RhAgCu5Al [Pmm2, orthorhombic], under +2.25% shear between [010] and [001] | SevenNet-l3i5 (machine-learned potential) | energy difference ΔE with respect to the unstrained lattice 0.892 meV atom⁻¹ | tangential stress 0.958 GPa
MgPb3S3Se [R3m], +4.5% biaxial strain in the (0001) plane | PET-MAD-S 1.6 (machine-learned potential) | energy difference ΔE with respect to the unstrained lattice 24.26 meV atom⁻¹ | avg. in-plane stress (+ = tension) 3.335 GPa
RuAl2 [I4/mmm, tetragonal], uniaxially strained by -1% along [110] | WC | energy difference ΔE with respect to the unstrained lattice 1.344 meV atom⁻¹ | uniaxial stress (tension positive) -3.106 GPa
Cd3Mg3S2Se4 [P3m1, trigonal], uniaxially strained by -2% along [11-20] | PET-OMAD-S (machine-learned potential) | energy difference ΔE with respect to the unstrained lattice 1.346 meV atom⁻¹ | uniaxial stress (tension positive) -0.839 GPa